Computed values

Formula & Symmetry & Theory & Result \\
\hline
Ca2CuZn3Al4 & P-4m2 & DFT (r2SCAN) & interband contribution to ε2 at 0.5 eV 49; interband contribution to ε2 at 0.75 eV 29; interband contribution to ε2 at 1 eV 16; interband contribution to ε2 at 1.25 eV 14; interband contribution to ε2 at 1.5 eV 14; interband contribution to ε2 at 2 eV 15 \\
Ti2RuAl3 & P63/mmc & DFT (r2SCAN) & interband contribution to ε2 at 3 eV 12; interband contribution to ε2 at 5 eV 9.3 \\
Ba2Pd6PtSi & C2/m & DFT (r2SCAN) & interband contribution to ε2 at 3 eV 12; interband contribution to ε2 at 5 eV 4.8 \\
TeSeF & P-1 & r2SCAN+rVV10 & interband contribution to ε2 at 3 eV 6.1; interband contribution to ε2 at 5 eV 9.9 \\
Ca5Pt2Sn & I4/mcm & DFT (r2SCAN) & interband contribution to ε2 at 0.5 eV 50; interband contribution to ε2 at 0.75 eV 26; interband contribution to ε2 at 1 eV 11; interband contribution to ε2 at 1.25 eV 10; interband contribution to ε2 at 1.5 eV 17; interband contribution to ε2 at 2 eV 16 \\
BaAgAs & P-6m2 & r2SCAN+rVV10 & interband contribution to ε2 at 0.5 eV 0.01; interband contribution to ε2 at 0.75 eV 1.4; interband contribution to ε2 at 1 eV 3.1; interband contribution to ε2 at 1.25 eV 3.5; interband contribution to ε2 at 1.5 eV 4.0; interband contribution to ε2 at 2 eV 11 \\
ScVSn & P4/nmm & DFT (r2SCAN) & interband contribution to ε2 at 0.5 eV 11; interband contribution to ε2 at 0.75 eV 23; interband contribution to ε2 at 1 eV 33; interband contribution to ε2 at 1.25 eV 21; interband contribution to ε2 at 1.5 eV 20; interband contribution to ε2 at 2 eV 18 \\
Hf4PSe5 & C2/m & DFT (r2SCAN) & interband contribution to ε2 at 3 eV 7.2; interband contribution to ε2 at 5 eV 7.7 \\
La2PSe & R-3m & r2SCAN+rVV10 & interband contribution to ε2 at 3 eV 4.9; interband contribution to ε2 at 5 eV 7.9 \\
Mg2Ni21P6 & Fm-3m & DFT (r2SCAN) & interband contribution to ε2 at 3 eV 13; interband contribution to ε2 at 5 eV 6.7 \\
MnCr2SbO8 & Cmmm & r2SCAN+U & interband contribution to ε2 at 3 eV 3.2; interband contribution to ε2 at 5 eV 5.2 \\
Na3Sr2YbBiAs2 & Amm2 & r2SCAN+rVV10 & interband contribution to ε2 at 3 eV 12; interband contribution to ε2 at 5 eV 7.1 \\